Simulation summary

Compound	Symmetry	Method	Calculated Eg [eV]
ThY	Pm-3m	PBEsol+U	0.0